First-principles data

- CHf5N4 (I4/m): DFT-PBEsol D(E) averaged from about 0.4 eV below to about 0.4 eV above E_F 0.275 states/eV per atom
- Mo2Ta2W3 (Fmm2), Nb_W center (next to 4 Mo and 4 W), 16.7% Nb-doped: DFT (LDA) D(E) averaged from about 0.4 eV below to about 0.4 eV above E_F 0.557 states/eV per atom